{"compound": "In5As2P2Sb", "space_group": "#1", "method": "DFT-PBEsol", "ΔE_mix vs. I-4 In5As4Sb and I-4 In5P4Sb [meV/atom]": 1.588}